We ran RPBE//rev-vdW-DF2 on the elementary step CCHC* + * → CHC* + C* on Ru(0001) and found that its E_a from the adsorbed reactant is 0.96 eV.